DFT results

[PBE] cubic Mo₄GaS₈ [F-43m], (001) slab, slab thickness = 14.7 Å: surface energy = 0.37 J m⁻²
[MACE-MPA-0 (machine-learned potential)] tetragonal EuPd₂Si₂ [I4/mmm], (100) slab, slab thickness = 4.2 Å: surface energy = 1.05 J m⁻²
[LDA] NaCd [Pmmn], (010) surface, 13.1 Å film: surface energy = 0.47 J m⁻²
[r²SCAN] trigonal CaCd₂P₂ [P-3m1], (11-20) slab, slab thickness = 6.4 Å: surface energy = 0.89 J m⁻²
[r²SCAN] cubic BN [F-43m], (110) slab, slab thickness = 7.7 Å: surface energy = 2.95 J m⁻²
[vdW-DF2] hexagonal HfAuGa [P-6m2], (11-20) slab, slab thickness = 8.9 Å (remark: doubtful: it includes the strain energy of another functional's geometry): surface energy = 1.05 J m⁻²
[PBE] monoclinic BiS₂ [C2/m], (001) slab, slab thickness = 4.4 Å: surface energy = 0.07 J m⁻²
[PBEsol] Ti2VMoN2 [Imm2], (100) surface, 4.0 Å film: surface energy = 2.03 J m⁻²
[PET-OMAD-S+D3(BJ) (machine-learned potential)] tetragonal LiBO₂ [I-42d], (110) slab, slab thickness = 8.9 Å: surface energy = 1.30 J m⁻²
[PBEsol] monoclinic Ag₂Ni₃Sn₂ [Cm], (010) slab, slab thickness = 4.0 Å: surface energy = 1.21 J m⁻²
[PBE] orthorhombic ZrCoH₃ [Cmcm], (100) slab, slab thickness = 3.5 Å (remark: doubtful: it includes the strain energy of another functional's geometry): surface energy = 1.53 J m⁻²
[PBEsol] monoclinic FeNiB₂ [P2₁/m], (010) slab, slab thickness = 9.0 Å (remark: doubtful): surface energy = 3.30 J m⁻²
[LDA] orthorhombic AgCuAl₂ [Pmmm], (110) slab, slab thickness = 8.2 Å (remark: doubtful: it includes the strain energy of another functional's geometry): surface energy = 1.31 J m⁻²
[r²SCAN] tetragonal Cu₂TlSe₂ [I4/mmm], (100) slab, slab thickness = 7.6 Å: surface energy = 0.39 J m⁻²
[r²SCAN] rhombohedral Ga₄AlP₅ [R3m], (11-20) slab, slab thickness = 7.7 Å: surface energy = 0.93 J m⁻²
[PBE] orthorhombic NbWMoC₃ [Amm2], (010) slab, slab thickness = 4.4 Å: surface energy = 3.13 J m⁻²
[PET-OMat-S (machine-learned potential)] BaSrBiCl [P4/mmm], (110) surface, 9.9 Å film: surface energy = 0.20 J m⁻²
[LDA] TiNbO4 [Imm2], (100) surface, 3.9 Å film (remark: doubtful: it includes the strain energy of another functional's geometry): surface energy = 0.65 J m⁻²
[PET-OMAD-S (machine-learned potential)] CuAu-type NaBi, (110) slab, slab thickness = 4.8 Å: surface energy = 0.27 J m⁻²
[r²SCAN] CaAl2Si2-type BaCd₂As₂, (10-11) slab, slab thickness = 6.9 Å: surface energy = 0.72 J m⁻²
[PBEsol] ilmenite-type MnNiO₃ [R-3], (0001) slab, slab thickness = 9.1 Å (remark: not the ground state; doubtful: it includes the strain energy of another functional's geometry): surface energy = 1.03 J m⁻²
[r²SCAN] hexagonal K₂CdZnBi₂ [P-6m2], (11-20) slab, slab thickness = 9.6 Å: surface energy = 0.35 J m⁻²
[PBEsol+D3(BJ)] orthorhombic InGaP₂ [Pmn2₁], (100) slab, slab thickness = 8.0 Å (remark: doubtful: it includes the strain energy of another functional's geometry): surface energy = 1.01 J m⁻²
[SevenNet-0 (machine-learned potential)] orthorhombic Cd₂SnO₄, (010) slab, slab thickness = 10.0 Å: surface energy = 0.73 J m⁻²